## AuAg3C4N4S4 in Pm
r²SCAN results
energy of formation: 0.24 eV/atom